molybdenum sulfoselenide (MoSeS), free-standing 2D crystal; HSE06 (remark: doubtful: it includes the strain energy of another functional's geometry); energy of mixing from MoS2 and MoSe2 as such sheets: -1.462 meV/atom
Mo3Se5S, free-standing 2D crystal; WC (remark: doubtful: it includes the strain energy of another functional's geometry); energy of mixing from MoS2 and MoSe2 as such sheets: -0.014 meV/atom